Compound  Symmetry  Theory  Computed band gap [eV]
orthorhombic CuAc₂RbTeSe₃  Cmcm  HSE06  2.23